Relaxed structures from a DFT study of interstitial Ni at the threading edge (a-type) dislocation in GaN (P63mc)

They can include metastable forms and reference structures, such as a clean host or a free molecule. Learned potentials proposed many of the starting structures, and made any amorphous part.

The defect in the perfect supercell (Ga336N336Ni), relaxed in r2SCAN:
673
Lattice="17.5099 -19.2996 0 20.6935 19.2996 0 0 0 10.3674" pbc="T T T"
Ga 30.239 -6.438 0.001
Ga 28.644 -3.678 0.002
Ga 31.824 -3.685 0.007
Ga 36.581 -0.97 0.005
Ga 27.05 -0.918 0.001
Ga 30.228 -0.922 0.006
Ga 33.408 -0.929 0.014
Ga 25.456 1.84 0
Ga 28.627 1.841 0.004
Ga 31.783 1.842 0.012
Ga 27.053 4.599 0
Ga 30.233 4.601 0.001
Ga 33.414 4.609 0
Ga 14.324 10.102 -0.001
Ga 17.509 10.105 0
Ga 20.693 10.107 -0.001
Ga 15.908 12.85 0.004
Ga 19.101 12.859 0.003
Ga 17.489 15.587 0.013
Ga 20.696 15.614 0.002
Ni 16.439 -17.991 0.764
N 15.918 -14.708 1.944
N 19.1 -14.698 1.935
N 22.297 -14.698 1.933
N 14.322 -11.946 1.945
N 17.511 -11.943 1.937
N 20.704 -11.937 1.94
N 23.886 -11.942 1.942
N 9.549 -9.189 1.948
N 12.733 -9.189 1.946
N 15.917 -9.189 1.944
N 19.103 -9.187 1.942
N 22.291 -9.183 1.944
N 25.473 -9.187 1.946
N 7.959 -6.433 1.947
N 11.142 -6.433 1.946
N 14.326 -6.433 1.946
N 17.509 -6.432 1.945
N 20.693 -6.43 1.946
N 23.878 -6.429 1.948
N 6.368 -3.676 1.945
N 9.552 -3.677 1.945
N 12.735 -3.676 1.946
N 15.917 -3.676 1.946
N 19.1 -3.675 1.947
N 22.282 -3.674 1.949
N 1.587 -0.915 1.944
N 4.78 -0.92 1.937
N 7.963 -0.919 1.942
N 11.146 -0.919 1.945
N 14.328 -0.919 1.946
N 17.509 -0.919 1.948
N 20.69 -0.918 1.949
N 3.187 1.835 1.934
N 6.382 1.842 1.939
N 9.561 1.839 1.943
N 12.74 1.838 1.946
N 15.92 1.838 1.948
N 19.1 1.839 1.949
N 7.969 4.599 1.941
N 11.149 4.596 1.945
N 14.33 4.595 1.948
N 17.511 4.595 1.95
N 9.557 7.354 1.945
N 12.737 7.35 1.948
N 11.144 10.108 1.95
N 27.059 10.111 1.949
N 25.468 12.866 1.948
N 23.876 15.621 1.947
N 11.138 -11.946 1.95
N 27.059 -6.433 1.951
N 30.24 -6.439 1.954
N 25.465 -3.674 1.952
N 28.645 -3.678 1.955
N 31.824 -3.687 1.961
N 36.567 -0.961 2.013
N 23.871 -0.917 1.951
N 27.05 -0.918 1.955
N 30.227 -0.921 1.96
N 33.401 -0.935 1.968
N 22.28 1.84 1.951
N 25.458 1.841 1.953
N 28.632 1.841 1.956
N 31.8 1.839 1.964
N 34.973 1.812 2.005
N 20.691 4.596 1.951
N 23.872 4.597 1.952
N 27.053 4.598 1.953
N 30.235 4.598 1.955
N 33.419 4.595 1.952
N 15.919 7.35 1.95
N 19.102 7.351 1.951
N 22.283 7.353 1.951
N 25.466 7.354 1.951
N 28.648 7.355 1.951
N 14.324 10.102 1.952
N 17.509 10.105 1.953
N 20.693 10.107 1.952
N 23.876 10.109 1.951
N 15.91 12.85 1.957
N 19.099 12.859 1.956
N 22.284 12.864 1.952
N 17.491 15.591 1.965
N 20.69 15.615 1.954
N 17.454 -17.486 2.249
Ga 14.319 -15.634 2.585
Ga 17.501 -15.626 2.611
Ga 20.7 -15.619 2.561
Ga 12.731 -12.866 2.587
Ga 15.917 -12.865 2.572
Ga 19.106 -12.853 2.573
Ga 22.294 -12.86 2.577
Ga 11.141 -10.108 2.587
Ga 14.325 -10.108 2.583
Ga 17.51 -10.106 2.58
Ga 20.698 -10.099 2.582
Ga 23.881 -10.104 2.583
Ga 27.062 -10.108 2.586
Ga 9.55 -7.351 2.586
Ga 12.734 -7.352 2.585
Ga 15.917 -7.351 2.584
Ga 28.649 -7.355 2.591
Ga 19.101 -7.349 2.583
Ga 22.286 -7.346 2.585
Ga 25.468 -7.35 2.587
Ga 4.776 -4.595 2.585
Ga 7.96 -4.595 2.584
Ga 11.144 -4.596 2.584
Ga 14.326 -4.595 2.585
Ga 17.509 -4.594 2.585
Ga 20.691 -4.593 2.586
Ga 23.874 -4.592 2.588
Ga 27.054 -4.596 2.592
Ga 30.233 -4.602 2.596
Ga 34.978 -1.879 2.612
Ga 3.184 -1.837 2.573
Ga 6.371 -1.838 2.581
Ga 9.555 -1.839 2.583
Ga 12.737 -1.839 2.584
Ga 15.918 -1.838 2.586
Ga 19.1 -1.837 2.587
Ga 22.281 -1.837 2.589
Ga 25.461 -1.837 2.592
Ga 28.639 -1.841 2.596
Ga 31.813 -1.849 2.602
Ga 1.579 0.917 2.604
Ga 4.788 0.917 2.573
Ga 7.971 0.919 2.581
Ga 11.15 0.918 2.584
Ga 14.33 0.918 2.586
Ga 17.51 0.919 2.587
Ga 20.69 0.92 2.589
Ga 23.869 0.92 2.591
Ga 27.046 0.92 2.594
Ga 30.216 0.916 2.601
Ga 33.376 0.903 2.608
Ga 6.378 3.68 2.577
Ga 9.559 3.677 2.582
Ga 12.739 3.676 2.585
Ga 15.92 3.676 2.587
Ga 19.101 3.676 2.589
Ga 22.282 3.677 2.59
Ga 25.463 3.678 2.591
Ga 28.643 3.679 2.593
Ga 31.826 3.677 2.595
Ga 7.966 6.436 2.582
Ga 11.147 6.433 2.585
Ga 14.329 6.432 2.588
Ga 17.511 6.432 2.589
Ga 20.693 6.433 2.59
Ga 23.875 6.435 2.59
Ga 27.057 6.436 2.591
Ga 30.24 6.436 2.59
Ga 12.733 9.187 2.589
Ga 15.918 9.187 2.591
Ga 19.102 9.189 2.591
Ga 22.285 9.19 2.59
Ga 25.468 9.192 2.589
Ga 28.651 9.192 2.588
Ga 14.319 11.938 2.594
Ga 17.507 11.941 2.594
Ga 20.693 11.945 2.592
Ga 23.877 11.947 2.589
Ga 27.06 11.948 2.587
Ga 15.9 14.684 2.601
Ga 19.096 14.697 2.598
Ga 22.285 14.702 2.589
Ga 20.684 17.456 2.589
Ga 36.508 0.841 2.84
N 14.315 -15.62 4.54
N 20.711 -15.613 4.509
N 12.731 -12.862 4.541
N 15.915 -12.855 4.526
N 22.294 -12.858 4.53
N 19.11 -12.844 4.521
N 11.141 -10.107 4.54
N 14.324 -10.105 4.537
N 17.511 -10.104 4.534
N 20.698 -10.097 4.533
N 23.881 -10.104 4.535
N 27.062 -10.108 4.539
N 9.551 -7.351 4.539
N 12.734 -7.351 4.538
N 28.649 -7.354 4.543
N 15.918 -7.35 4.537
N 19.101 -7.348 4.536
N 22.286 -7.345 4.537
N 25.468 -7.35 4.54
N 4.778 -4.597 4.538
N 7.961 -4.595 4.537
N 11.144 -4.595 4.537
N 14.327 -4.595 4.538
N 17.509 -4.594 4.538
N 20.691 -4.593 4.539
N 23.874 -4.592 4.541
N 27.055 -4.595 4.544
N 30.235 -4.6 4.549
N 3.192 -1.844 4.527
N 6.373 -1.839 4.534
N 9.555 -1.839 4.536
N 12.737 -1.839 4.537
N 15.919 -1.838 4.538
N 19.1 -1.837 4.54
N 22.281 -1.837 4.542
N 25.462 -1.837 4.544
N 28.641 -1.84 4.549
N 4.798 0.916 4.521
N 7.973 0.918 4.532
N 11.151 0.918 4.536
N 14.33 0.918 4.538
N 17.51 0.919 4.54
N 20.691 0.919 4.542
N 23.87 0.92 4.543
N 27.048 0.919 4.547
N 6.379 3.679 4.529
N 9.559 3.677 4.535
N 12.739 3.675 4.538
N 15.92 3.676 4.54
N 19.101 3.676 4.542
N 22.282 3.677 4.543
N 25.464 3.678 4.544
N 28.645 3.677 4.546
N 31.827 3.676 4.549
N 7.965 6.436 4.534
N 11.146 6.433 4.538
N 14.328 6.432 4.541
N 17.511 6.433 4.542
N 20.693 6.434 4.543
N 23.875 6.435 4.543
N 27.057 6.435 4.543
N 30.24 6.435 4.543
N 12.733 9.188 4.542
N 15.917 9.188 4.544
N 19.101 9.189 4.544
N 22.285 9.191 4.543
N 25.468 9.191 4.542
N 28.651 9.192 4.541
N 14.319 11.941 4.546
N 17.507 11.944 4.547
N 20.692 11.946 4.545
N 23.877 11.947 4.542
N 27.061 11.947 4.54
N 22.286 14.701 4.543
N 20.69 17.452 4.543
N 17.515 -15.595 4.582
N 34.992 -1.859 4.565
N 31.82 -1.845 4.557
N 1.616 0.912 4.577
N 30.224 0.916 4.553
N 33.395 0.908 4.562
N 15.904 14.692 4.554
N 19.096 14.7 4.552
N 36.57 0.894 4.718
Ga 19.13 -14.68 5.147
Ga 3.217 1.851 5.145
Ga 17.523 -17.452 5.176
Ga 15.9 -14.688 5.165
Ga 22.3 -14.696 5.163
Ga 11.138 -11.944 5.18
Ga 14.323 -11.942 5.175
Ga 17.51 -11.943 5.169
Ga 20.704 -11.933 5.166
Ga 23.886 -11.941 5.172
Ga 9.549 -9.189 5.179
Ga 12.733 -9.188 5.177
Ga 15.917 -9.188 5.174
Ga 19.103 -9.185 5.173
Ga 22.291 -9.182 5.174
Ga 25.472 -9.187 5.177
Ga 7.959 -6.433 5.177
Ga 11.142 -6.433 5.177
Ga 14.326 -6.432 5.176
Ga 17.509 -6.431 5.176
Ga 20.693 -6.43 5.176
Ga 23.877 -6.429 5.178
Ga 27.059 -6.432 5.182
Ga 30.24 -6.437 5.185
Ga 6.369 -3.677 5.175
Ga 9.553 -3.677 5.175
Ga 12.735 -3.677 5.176
Ga 15.918 -3.676 5.177
Ga 19.1 -3.675 5.178
Ga 22.282 -3.674 5.179
Ga 25.465 -3.674 5.182
Ga 28.645 -3.678 5.186
Ga 31.825 -3.683 5.192
Ga 36.595 -0.983 5.224
Ga 1.596 -0.94 5.164
Ga 4.78 -0.92 5.169
Ga 7.965 -0.92 5.173
Ga 11.147 -0.92 5.175
Ga 14.328 -0.919 5.177
Ga 17.509 -0.919 5.178
Ga 20.69 -0.918 5.18
Ga 23.871 -0.918 5.182
Ga 27.052 -0.918 5.186
Ga 30.231 -0.922 5.192
Ga 33.41 -0.928 5.207
Ga 6.385 1.841 5.166
Ga 9.562 1.839 5.173
Ga 12.74 1.838 5.176
Ga 15.92 1.838 5.178
Ga 19.1 1.839 5.18
Ga 22.28 1.84 5.182
Ga 25.46 1.84 5.184
Ga 28.637 1.84 5.188
Ga 31.81 1.838 5.194
Ga 34.956 1.857 5.219
Ga 7.97 4.599 5.171
Ga 11.149 4.596 5.176
Ga 14.33 4.595 5.178
Ga 17.511 4.595 5.18
Ga 20.692 4.596 5.181
Ga 23.873 4.597 5.182
Ga 27.054 4.598 5.184
Ga 30.236 4.598 5.185
Ga 33.417 4.601 5.182
Ga 9.556 7.354 5.176
Ga 12.737 7.351 5.179
Ga 15.919 7.351 5.181
Ga 19.102 7.352 5.182
Ga 22.284 7.353 5.182
Ga 25.466 7.354 5.182
Ga 28.649 7.354 5.181
Ga 11.143 10.109 5.18
Ga 14.324 10.104 5.183
Ga 17.509 10.106 5.184
Ga 20.693 10.108 5.183
Ga 23.876 10.109 5.181
Ga 27.059 10.11 5.18
Ga 15.911 12.856 5.189
Ga 19.099 12.861 5.187
Ga 22.285 12.863 5.182
Ga 25.469 12.865 5.179
Ga 17.495 15.604 5.198
Ga 20.693 15.613 5.186
Ga 23.88 15.62 5.176
N 15.891 -14.683 7.111
N 19.154 -14.666 7.088
N 22.31 -14.691 7.118
N 11.137 -11.943 7.133
N 14.322 -11.941 7.13
N 17.512 -11.945 7.125
N 20.712 -11.928 7.119
N 23.89 -11.938 7.124
N 9.548 -9.188 7.132
N 12.732 -9.188 7.13
N 15.918 -9.188 7.127
N 19.104 -9.185 7.126
N 22.294 -9.179 7.126
N 25.475 -9.185 7.13
N 7.959 -6.433 7.131
N 11.142 -6.433 7.13
N 14.326 -6.432 7.129
N 17.509 -6.431 7.129
N 20.694 -6.43 7.13
N 23.879 -6.428 7.131
N 27.061 -6.431 7.134
N 30.242 -6.436 7.138
N 6.369 -3.677 7.128
N 9.553 -3.677 7.129
N 12.735 -3.676 7.129
N 15.918 -3.676 7.13
N 19.1 -3.675 7.131
N 22.283 -3.674 7.132
N 25.466 -3.674 7.135
N 28.647 -3.677 7.139
N 31.829 -3.68 7.145
N 1.597 -0.953 7.111
N 36.604 -0.961 7.148
N 4.78 -0.918 7.125
N 7.965 -0.919 7.126
N 11.147 -0.919 7.128
N 14.328 -0.919 7.13
N 17.509 -0.918 7.131
N 20.691 -0.918 7.133
N 23.872 -0.917 7.135
N 27.053 -0.918 7.138
N 30.235 -0.92 7.144
N 6.394 1.844 7.118
N 9.566 1.84 7.125
N 12.742 1.839 7.129
N 15.921 1.838 7.131
N 19.1 1.839 7.133
N 22.28 1.84 7.134
N 25.46 1.841 7.136
N 28.637 1.841 7.139
N 31.814 1.84 7.145
N 3.243 1.864 7.087
N 34.975 1.856 7.143
N 7.975 4.601 7.124
N 11.152 4.597 7.128
N 14.331 4.595 7.131
N 17.511 4.595 7.133
N 20.692 4.596 7.134
N 23.873 4.597 7.135
N 27.053 4.598 7.136
N 30.234 4.598 7.138
N 33.415 4.602 7.136
N 9.559 7.356 7.128
N 12.738 7.351 7.132
N 15.92 7.351 7.134
N 19.102 7.352 7.135
N 22.283 7.353 7.135
N 25.466 7.354 7.135
N 28.648 7.355 7.135
N 11.145 10.11 7.133
N 14.326 10.105 7.136
N 17.509 10.106 7.137
N 20.693 10.108 7.136
N 23.876 10.109 7.134
N 27.059 10.11 7.133
N 15.913 12.857 7.14
N 19.099 12.861 7.14
N 22.285 12.863 7.135
N 25.469 12.865 7.132
N 17.5 15.609 7.149
N 20.692 15.614 7.14
N 23.881 15.618 7.13
N 17.536 -17.447 7.177
N 33.42 -0.922 7.159
Ga 17.529 -15.533 7.647
Ga 1.682 0.889 7.645
Ga 20.721 -15.608 7.75
Ga 36.575 0.903 7.706
Ga 14.313 -15.614 7.778
Ga 12.729 -12.86 7.771
Ga 15.914 -12.853 7.774
Ga 22.299 -12.853 7.758
Ga 19.122 -12.838 7.757
Ga 11.14 -10.106 7.771
Ga 14.324 -10.105 7.768
Ga 17.511 -10.104 7.764
Ga 20.702 -10.093 7.763
Ga 23.883 -10.101 7.766
Ga 27.064 -10.107 7.769
Ga 9.55 -7.351 7.77
Ga 12.734 -7.351 7.769
Ga 15.918 -7.35 7.767
Ga 28.65 -7.353 7.774
Ga 19.102 -7.348 7.767
Ga 22.288 -7.344 7.768
Ga 25.469 -7.348 7.771
Ga 4.779 -4.598 7.769
Ga 7.961 -4.595 7.768
Ga 11.144 -4.595 7.768
Ga 14.327 -4.595 7.768
Ga 17.509 -4.594 7.769
Ga 20.692 -4.592 7.77
Ga 23.875 -4.591 7.772
Ga 27.056 -4.594 7.775
Ga 30.237 -4.598 7.78
Ga 35.005 -1.854 7.806
Ga 3.194 -1.848 7.773
Ga 6.374 -1.839 7.764
Ga 9.556 -1.84 7.766
Ga 12.738 -1.839 7.768
Ga 15.919 -1.838 7.769
Ga 19.1 -1.837 7.771
Ga 22.281 -1.836 7.772
Ga 25.463 -1.837 7.775
Ga 28.643 -1.839 7.78
Ga 31.824 -1.843 7.788
Ga 4.811 0.922 7.756
Ga 7.979 0.919 7.762
Ga 11.153 0.918 7.767
Ga 14.331 0.918 7.769
Ga 17.511 0.919 7.771
Ga 20.691 0.92 7.772
Ga 23.87 0.92 7.774
Ga 27.049 0.92 7.777
Ga 30.225 0.919 7.782
Ga 33.401 0.917 7.799
Ga 6.386 3.682 7.758
Ga 9.562 3.677 7.765
Ga 12.741 3.676 7.769
Ga 15.921 3.676 7.771
Ga 19.102 3.676 7.772
Ga 22.282 3.677 7.774
Ga 25.463 3.678 7.775
Ga 28.644 3.678 7.777
Ga 31.825 3.679 7.779
Ga 7.969 6.438 7.764
Ga 11.148 6.434 7.769
Ga 14.329 6.432 7.771
Ga 17.511 6.433 7.773
Ga 20.693 6.434 7.774
Ga 23.875 6.435 7.774
Ga 27.057 6.435 7.774
Ga 30.239 6.436 7.774
Ga 12.735 9.188 7.772
Ga 15.918 9.188 7.774
Ga 19.101 9.189 7.775
Ga 22.285 9.19 7.774
Ga 25.468 9.191 7.773
Ga 28.65 9.192 7.772
Ga 14.321 11.941 7.777
Ga 17.507 11.943 7.778
Ga 20.693 11.945 7.776
Ga 23.877 11.946 7.772
Ga 27.061 11.947 7.771
Ga 15.908 14.693 7.784
Ga 19.097 14.698 7.782
Ga 22.287 14.7 7.773
Ga 20.693 17.452 7.785
N 17.6 -15.43 9.588
N 36.34 0.777 9.573
N 1.814 0.89 9.588
N 14.312 -15.607 9.729
N 20.727 -15.605 9.709
N 12.728 -12.857 9.724
N 15.92 -12.871 9.726
N 19.135 -12.804 9.71
N 22.302 -12.85 9.712
N 11.14 -10.105 9.724
N 14.326 -10.108 9.721
N 17.51 -10.1 9.717
N 20.706 -10.081 9.715
N 23.883 -10.1 9.719
N 27.063 -10.107 9.722
N 9.551 -7.351 9.723
N 12.735 -7.352 9.722
N 28.648 -7.354 9.727
N 15.918 -7.349 9.72
N 19.101 -7.346 9.72
N 22.288 -7.34 9.721
N 25.468 -7.348 9.724
N 4.777 -4.595 9.723
N 7.962 -4.596 9.721
N 11.145 -4.596 9.721
N 14.327 -4.595 9.721
N 17.509 -4.593 9.722
N 20.691 -4.591 9.723
N 23.874 -4.59 9.725
N 27.054 -4.595 9.728
N 30.233 -4.601 9.732
N 3.186 -1.837 9.725
N 6.377 -1.842 9.717
N 9.558 -1.841 9.719
N 12.739 -1.84 9.721
N 15.919 -1.838 9.722
N 19.1 -1.837 9.723
N 22.281 -1.837 9.725
N 25.461 -1.837 9.728
N 28.638 -1.841 9.732
N 31.815 -1.848 9.739
N 4.849 0.916 9.709
N 7.991 0.916 9.715
N 11.157 0.917 9.719
N 14.332 0.918 9.722
N 17.511 0.919 9.724
N 20.69 0.919 9.725
N 23.868 0.92 9.727
N 27.042 0.919 9.729
N 30.206 0.915 9.733
N 33.345 0.912 9.748
N 6.391 3.682 9.712
N 9.564 3.677 9.718
N 12.741 3.675 9.722
N 15.921 3.675 9.724
N 19.102 3.676 9.725
N 22.282 3.677 9.726
N 25.462 3.678 9.728
N 28.642 3.679 9.73
N 31.823 3.681 9.733
N 7.97 6.439 9.718
N 11.148 6.433 9.722
N 14.329 6.432 9.724
N 17.511 6.432 9.726
N 20.693 6.433 9.726
N 23.875 6.435 9.727
N 27.057 6.436 9.727
N 30.239 6.438 9.727
N 12.733 9.187 9.725
N 15.918 9.187 9.727
N 19.102 9.189 9.728
N 22.285 9.19 9.727
N 25.468 9.191 9.726
N 28.65 9.193 9.725
N 14.317 11.937 9.729
N 17.507 11.942 9.731
N 20.694 11.944 9.729
N 23.878 11.946 9.726
N 27.061 11.948 9.724
N 15.897 14.681 9.735
N 19.099 14.697 9.735
N 22.288 14.7 9.726
N 20.696 17.456 9.736
N 34.98 -1.892 9.755
Ga 17.882 -17.261 9.872
Ga 22.32 -14.685 10.349
Ga 15.936 -14.731 10.358
Ga 19.171 -14.617 10.354
Ga 11.137 -11.942 10.364
Ga 14.327 -11.949 10.36
Ga 17.511 -11.938 10.352
Ga 20.722 -11.909 10.355
Ga 23.892 -11.936 10.356
Ga 9.549 -9.188 10.363
Ga 12.734 -9.19 10.361
Ga 15.917 -9.187 10.358
Ga 19.103 -9.183 10.356
Ga 22.296 -9.174 10.359
Ga 25.474 -9.185 10.361
Ga 7.959 -6.433 10.361
Ga 11.143 -6.434 10.361
Ga 14.326 -6.432 10.36
Ga 17.509 -6.431 10.359
Ga 20.693 -6.428 10.36
Ga 23.879 -6.426 10.362
Ga 27.059 -6.432 10.365
Ga 6.37 -3.678 10.359
Ga 9.554 -3.678 10.359
Ga 12.736 -3.677 10.36
Ga 15.918 -3.676 10.361
Ga 19.1 -3.674 10.361
Ga 22.282 -3.673 10.363
Ga 25.465 -3.674 10.366
Ga 1.586 -0.898 10.359
Ga 4.787 -0.922 10.352
Ga 7.968 -0.921 10.356
Ga 11.148 -0.92 10.359
Ga 14.329 -0.92 10.361
Ga 17.509 -0.919 10.362
Ga 20.69 -0.918 10.363
Ga 23.871 -0.917 10.366
Ga 6.417 1.844 10.355
Ga 9.572 1.839 10.358
Ga 12.744 1.838 10.36
Ga 15.921 1.838 10.362
Ga 19.1 1.839 10.364
Ga 22.279 1.84 10.365
Ga 3.299 1.854 10.354
Ga 34.926 1.851 10.354
Ga 7.978 4.602 10.356
Ga 11.152 4.596 10.36
Ga 14.331 4.595 10.362
Ga 17.511 4.595 10.364
Ga 20.692 4.596 10.365
Ga 23.872 4.597 10.366
Ga 9.559 7.356 10.36
Ga 12.738 7.351 10.363
Ga 15.92 7.35 10.365
Ga 19.102 7.352 10.366
Ga 22.284 7.353 10.366
Ga 25.466 7.354 10.365
Ga 28.648 7.356 10.365
Ga 11.144 10.109 10.364
Ga 23.876 10.109 10.365
Ga 27.059 10.111 10.364
Ga 22.286 12.863 10.366
Ga 25.469 12.867 10.363
Ga 23.878 15.624 10.361
